Calculated properties

[r2SCAN] RuIr2O6 (ruthenium iridium oxide) (space group P4_2/mnm, no. 136), (110) slab: work function Φ = 5.82 eV
[r²SCAN+rVV10] LiSrB2 (space group I4/mmm): magnetic moment = 0.00 μB per atom
[r2SCAN] Mg2HgTe3 (magnesium mercury telluride) (space group I-4m2, no. 119), temperature: 300: phonon thermal conductivity along the c axis at 300 K from r2SCAN Boltzmann transport calculations = 0.89 W/(m·K)
[Boltzmann transport at a constant relaxation time (r²SCAN's bands fitted to HSE06's, with spin-orbit coupling)] Ca2BiSbO6 (space group P21/c), temperature: 600, bands: hse06, doping: 21: p-type Seebeck coefficient S (CRTA, p = 10²¹ cm⁻³, T = 600 K) = 120 μV K⁻¹, conductivity effective mass m*_c at 600 K for a hole concentration of 10²¹ cm⁻³ = 1.84 m_e, hole complexity factor at 600 K and p = 10²¹ cm⁻³ = 1.4, maximum p-type power factor at 600 K (τ = 10 fs) = 24.7 μW/(cm K²), doping-optimized p-type power factor along the most favorable axis at 600 K for a 10 fs scattering time = 44.3 μW/(cm K²), p-type power factor anisotropy at 600 K (best-axis peak over worst-axis value at the same doping) = 6.2